DFT results

At the RPBE at r²SCAN's lattice level, a N substitutional on O paired with a N substitutional on O in monoclinic HfO2 [P2_1/c] (net charge +4, oxygen site of coordination number 3, defect symmetry C1) shows a bond length N-N (at the defect) of 1.131 Å.